Compound  Space group  Case  Theory  Result
manganese tin silicide (Mn2Sn3Si4)  I4/mmm  -  r2SCAN  net moment 0.0 μB/atom
Cu3Mn2SbO6  C2/m  start: HSE06  spin-polarised G0W0@HSE06  margin from the conduction edge up to the lowest empty d level by G0W0 from HSE06 2.87 eV